Y2Mn2Si2C in C2/m
functional: r2SCAN
shortest Mn–C bond length: 1.88 Å
shortest Mn–Si bond length: 2.42 Å
shortest Y–C bond length: 2.56 Å

RaSb2F12 in C2
functional: r2SCAN+rVV10
shortest Sb–F bond length: 1.85 Å
shortest Ra–F bond length: 2.81 Å